Computed values

formula	symmetry	case	functional	result
rhombohedral CsHg2I5	R3	element: Cs	a learned potential, harmonic, on a structure that the potential relaxed and DFT didn't	minimum optical mode frequency at Γ from a machine-learning force field (MLFF, imaginary modes negative) 16 1/cm; maximum phonon frequency at Γ from a machine-learned interatomic potential (no NAC) 166 1/cm; lowest cell-doubling zone-boundary phonon frequency (MLIP, imaginary modes shown as negative) 10 1/cm; frequency of the most unstable phonon mode with a machine-learned interatomic potential (negative, or 0 if all modes are stable) 0 1/cm; highest phonon frequency from a machine-learned interatomic potential 173 1/cm; average vibrational frequency calculated with a machine-learned force field 64 1/cm
monoclinic Ba2BeH6	C2	-	PET-MAD, harmonic (on a structure that the potential relaxed and DFT didn't)	minimum optical mode frequency at Γ from a machine-learning force field (MLFF, imaginary modes negative) -17 1/cm; maximum phonon frequency at Γ from a machine-learned interatomic potential (no NAC) 1785 1/cm; lowest cell-doubling zone-boundary phonon frequency (MLIP, imaginary modes shown as negative) -104 1/cm; frequency of the most unstable phonon mode with a machine-learned interatomic potential (negative, or 0 if all modes are stable) -104 1/cm; highest phonon frequency from a machine-learned interatomic potential 1829 1/cm
monoclinic K2O3Rb2	P2/m	-	a learned potential, harmonic, on a structure that the potential relaxed and DFT didn't	minimum optical mode frequency at Γ from a machine-learning force field (MLFF, imaginary modes negative) 57 1/cm; maximum phonon frequency at Γ from a machine-learned interatomic potential (no NAC) 811 1/cm; lowest cell-doubling zone-boundary phonon frequency (MLIP, imaginary modes shown as negative) -11 1/cm; frequency of the most unstable phonon mode with a machine-learned interatomic potential (negative, or 0 if all modes are stable) -11 1/cm; highest phonon frequency from a machine-learned interatomic potential 813 1/cm
trigonal BaMg2P2	P-3m1	element: Ba	a learned potential, harmonic, on a structure that the potential relaxed and DFT didn't	minimum optical mode frequency at Γ from a machine-learning force field (MLFF, imaginary modes negative) 112 1/cm; maximum phonon frequency at Γ from a machine-learned interatomic potential (no NAC) 312 1/cm; lowest cell-doubling zone-boundary phonon frequency (MLIP, imaginary modes shown as negative) 63 1/cm; frequency of the most unstable phonon mode with a machine-learned interatomic potential (negative, or 0 if all modes are stable) 0 1/cm; highest phonon frequency from a machine-learned interatomic potential 378 1/cm; average vibrational frequency calculated with a machine-learned force field 210 1/cm
Li2BaCl4	I-42m	-	PET-MAD, harmonic (on a structure that the potential relaxed and DFT didn't)	minimum optical mode frequency at Γ from a machine-learning force field (MLFF, imaginary modes negative) 90 1/cm; maximum phonon frequency at Γ from a machine-learned interatomic potential (no NAC) 291 1/cm; lowest cell-doubling zone-boundary phonon frequency (MLIP, imaginary modes shown as negative) 42 1/cm; frequency of the most unstable phonon mode with a machine-learned interatomic potential (negative, or 0 if all modes are stable) 0 1/cm; highest phonon frequency from a machine-learned interatomic potential 350 1/cm; average vibrational frequency calculated with a machine-learned force field 162 1/cm
trigonal As3HgSi5Tl	P3m1	-	a learned potential, harmonic, on a structure that the potential relaxed and DFT didn't	minimum optical mode frequency at Γ from a machine-learning force field (MLFF, imaginary modes negative) 14 1/cm; maximum phonon frequency at Γ from a machine-learned interatomic potential (no NAC) 519 1/cm; lowest cell-doubling zone-boundary phonon frequency (MLIP, imaginary modes shown as negative) 9 1/cm; frequency of the most unstable phonon mode with a machine-learned interatomic potential (negative, or 0 if all modes are stable) 0 1/cm; highest phonon frequency from a machine-learned interatomic potential 519 1/cm; average vibrational frequency calculated with a machine-learned force field 222 1/cm
monoclinic AuCl4PdRb	P2_1/c	-	PET-MAD, harmonic, on a structure that the potential relaxed and DFT didn't	minimum optical mode frequency at Γ from a machine-learning force field (MLFF, imaginary modes negative) 14 1/cm; maximum phonon frequency at Γ from a machine-learned interatomic potential (no NAC) 342 1/cm; lowest cell-doubling zone-boundary phonon frequency (MLIP, imaginary modes shown as negative) 8 1/cm; frequency of the most unstable phonon mode with a machine-learned interatomic potential (negative, or 0 if all modes are stable) 0 1/cm; highest phonon frequency from a machine-learned interatomic potential 342 1/cm; average vibrational frequency calculated with a machine-learned force field 144 1/cm
CsRbSn2I6	Fm-3m	element: Rb	PET-MAD, harmonic (on a structure that the potential relaxed and DFT didn't)	minimum optical mode frequency at Γ from a machine-learning force field (MLFF, imaginary modes negative) -26 1/cm; maximum phonon frequency at Γ from a machine-learned interatomic potential (no NAC) 126 1/cm; lowest cell-doubling zone-boundary phonon frequency (MLIP, imaginary modes shown as negative) -24 1/cm; frequency of the most unstable phonon mode with a machine-learned interatomic potential (negative, or 0 if all modes are stable) -26 1/cm; highest phonon frequency from a machine-learned interatomic potential 155 1/cm
hexagonal Ba3CaMn3O9	P-6m2	-	PET-OMat, harmonic, on a structure that the potential relaxed and DFT didn't	minimum optical mode frequency at Γ from a machine-learning force field (MLFF, imaginary modes negative) 70 1/cm; maximum phonon frequency at Γ from a machine-learned interatomic potential (no NAC) 646 1/cm; lowest cell-doubling zone-boundary phonon frequency (MLIP, imaginary modes shown as negative) 19 1/cm; frequency of the most unstable phonon mode with a machine-learned interatomic potential (negative, or 0 if all modes are stable) 0 1/cm; highest phonon frequency from a machine-learned interatomic potential 646 1/cm; average vibrational frequency calculated with a machine-learned force field 287 1/cm
Pb2MnTeO6	Fm-3m	-	a learned potential, harmonic, on a structure that the potential relaxed and DFT didn't	minimum optical mode frequency at Γ from a machine-learning force field (MLFF, imaginary modes negative) -154 1/cm; maximum phonon frequency at Γ from a machine-learned interatomic potential (no NAC) 769 1/cm; lowest cell-doubling zone-boundary phonon frequency (MLIP, imaginary modes shown as negative) -143 1/cm; frequency of the most unstable phonon mode with a machine-learned interatomic potential (negative, or 0 if all modes are stable) -154 1/cm; highest phonon frequency from a machine-learned interatomic potential 770 1/cm; octahedral rotation mode frequency from a machine-learning interatomic potential (negative values denote imaginary modes) -154 1/cm
monoclinic BGdO3	P2_1	-	a learned potential, harmonic, on a structure that the potential relaxed and DFT didn't	minimum optical mode frequency at Γ from a machine-learning force field (MLFF, imaginary modes negative) 78 1/cm; maximum phonon frequency at Γ from a machine-learned interatomic potential (no NAC) 1322 1/cm; lowest cell-doubling zone-boundary phonon frequency (MLIP, imaginary modes shown as negative) -37 1/cm; frequency of the most unstable phonon mode with a machine-learned interatomic potential (negative, or 0 if all modes are stable) -37 1/cm; highest phonon frequency from a machine-learned interatomic potential 1375 1/cm
trigonal Au3KS2	P-3m1	element: K	PET-MAD, harmonic (on a structure that the potential relaxed and DFT didn't)	minimum optical mode frequency at Γ from a machine-learning force field (MLFF, imaginary modes negative) 46 1/cm; maximum phonon frequency at Γ from a machine-learned interatomic potential (no NAC) 338 1/cm; lowest cell-doubling zone-boundary phonon frequency (MLIP, imaginary modes shown as negative) 12 1/cm; frequency of the most unstable phonon mode with a machine-learned interatomic potential (negative, or 0 if all modes are stable) 0 1/cm; highest phonon frequency from a machine-learned interatomic potential 342 1/cm; average vibrational frequency calculated with a machine-learned force field 135 1/cm
tetragonal Cl4F2HfLi2	I4/mmm	-	a learned potential, harmonic, on a structure that the potential relaxed and DFT didn't	minimum optical mode frequency at Γ from a machine-learning force field (MLFF, imaginary modes negative) 30 1/cm; maximum phonon frequency at Γ from a machine-learned interatomic potential (no NAC) 444 1/cm; lowest cell-doubling zone-boundary phonon frequency (MLIP, imaginary modes shown as negative) 15 1/cm; frequency of the most unstable phonon mode with a machine-learned interatomic potential (negative, or 0 if all modes are stable) 0 1/cm; highest phonon frequency from a machine-learned interatomic potential 623 1/cm; average vibrational frequency calculated with a machine-learned force field 229 1/cm
hexagonal F3La	P6_3/m	-	PET-MAD, harmonic, on a structure that the potential relaxed and DFT didn't	minimum optical mode frequency at Γ from a machine-learning force field (MLFF, imaginary modes negative) 113 1/cm; maximum phonon frequency at Γ from a machine-learned interatomic potential (no NAC) 413 1/cm; lowest cell-doubling zone-boundary phonon frequency (MLIP, imaginary modes shown as negative) 33 1/cm; frequency of the most unstable phonon mode with a machine-learned interatomic potential (negative, or 0 if all modes are stable) 0 1/cm; highest phonon frequency from a machine-learned interatomic potential 419 1/cm; average vibrational frequency calculated with a machine-learned force field 227 1/cm
trigonal Ba3O9TeZr2	P-3m1	-	a learned potential, harmonic, on a structure that the potential relaxed and DFT didn't	minimum optical mode frequency at Γ from a machine-learning force field (MLFF, imaginary modes negative) -132 1/cm; maximum phonon frequency at Γ from a machine-learned interatomic potential (no NAC) 780 1/cm; lowest cell-doubling zone-boundary phonon frequency (MLIP, imaginary modes shown as negative) -168 1/cm; frequency of the most unstable phonon mode with a machine-learned interatomic potential (negative, or 0 if all modes are stable) -174 1/cm; highest phonon frequency from a machine-learned interatomic potential 792 1/cm
tetragonal Hf2Pd3	P4/mmm	-	PET-MAD, harmonic (on a structure that the potential relaxed and DFT didn't)	minimum optical mode frequency at Γ from a machine-learning force field (MLFF, imaginary modes negative) 28 1/cm; maximum phonon frequency at Γ from a machine-learned interatomic potential (no NAC) 186 1/cm; lowest cell-doubling zone-boundary phonon frequency (MLIP, imaginary modes shown as negative) 17 1/cm; frequency of the most unstable phonon mode with a machine-learned interatomic potential (negative, or 0 if all modes are stable) 0 1/cm; highest phonon frequency from a machine-learned interatomic potential 197 1/cm; average vibrational frequency calculated with a machine-learned force field 119 1/cm